Calculated properties

MACE-MPA-0 (machine-learned potential) run on Li2Mn2CoO8 (space group C2/m), under biaxial strain of +1% in the (001) plane finished: volume = 11 Å³/atom
r²SCAN+SOC run on Na2CdGe (space group F-43m) finished: volume = 21 Å³/atom
DFT (LDA) run on ordered WSe0.5Te1.5 (space group P3m1), +2.4% [11-20] uniaxial strain finished: volume = 23 Å³/atom
rigid-ion Morse (force field) run on ordered Sn0.5Ge0.5O2 (space group Pmn21), +2% [100] uniaxial strain finished: volume = 11 Å³/atom
EAM (force field) run on CoPt3Al6 (space group P3m1) finished: volume = 16 Å³/atom
DFT-PBEsol run on Ga4C3 (space group R-3m) finished: volume = 12 Å³/atom
PBE+U run on RbEu2Nb3O10 (space group P4/mmm) finished: volume = 15 Å³/atom
DFT-PBEsol run on CaCr4S8 (space group R-3m), spins ferromagnetic finished: volume = 20 Å³/atom
SevenNet-l3i5 (machine-learned potential) run on HfZr2O6 (space group P-3m1), at 4 GPa finished: volume = 11 Å³/atom
DFT-PBEsol run on Si6GeSn5 (space group Cm) finished: volume = 28 Å³/atom
PET-OMAD-S (machine-learned potential) run on In2Ga5As7 (space group R3m) finished: volume = 24 Å³/atom
DFT-r2SCAN run on K2GaBO4 (space group F-43m), at 7.5 GPa finished: volume = 13 Å³/atom